DFT results

formula, space group, method, free-carrier plasma frequency ωp [eV]
Mg4Pt2GaGe, P4/mmm, "r²SCAN, from the optical spectrum", 7.18
Bi4As3S, Pm, "r²SCAN, from the optical spectrum", 4.62
Pd13B2, P-1, "r²SCAN, from the optical spectrum", 4.43
Ta3B2, P4/mbm, "r²SCAN, from the optical spectrum", 4.75
Rh2In5, P63/mmc, "r²SCAN, from the optical spectrum", 2.20
NbNiP2, Pnma, "r²SCAN, from the optical spectrum", 2.78
CrPd2Cu, P4/mmm, "r²SCAN, from the optical spectrum", 4.98
Ti5InAl4, P4/mmm, "r²SCAN, from the optical spectrum", 4.22
YZr2Sn, Fm-3m, "r²SCAN, from the optical spectrum", 2.64
Y2InGe2, P4/mbm, "r²SCAN, from the optical spectrum", 3.62
Mg3Au2In, P-3m1, "r²SCAN, from the optical spectrum", 6.89
BiSc3Te2, R-3m, "r²SCAN+D4, from the optical spectrum", 2.93
FeCo4Ga, C2/m, "r²SCAN, from the optical spectrum", 5.97
Nb6RhPd, P4/mmm, "r²SCAN, from the optical spectrum", 4.08
La3Ir3O11, Pn-3, "r²SCAN, from the optical spectrum", 0.61
Ta2Se, C2/m, "r²SCAN, from the optical spectrum", 2.75
Ti2NbSn, Cmcm, "r²SCAN, from the optical spectrum", 2.93
GaSn2Bi, I-42d, "r²SCAN+rVV10, from the optical spectrum", 1.54
A15 Mo3Ge, -, "r²SCAN, from the optical spectrum", 5.81
skutterudite LaPt4Ge12, -, "r²SCAN, from the optical spectrum", 3.57
VNi2P3, Pnma, "r²SCAN, from the optical spectrum", 1.80
Sc3CoSi2, Pnma, "r²SCAN, from the optical spectrum", 1.45
YWC2, Pnma, "r²SCAN, from the optical spectrum", 3.23
Y2AsO, R-3m, "r²SCAN, from the optical spectrum", 4.20